Calculated properties

SnZnO2 [P4mm], P = 6 GPa
functional: r2SCAN+rVV10
change in volume: -14.34 %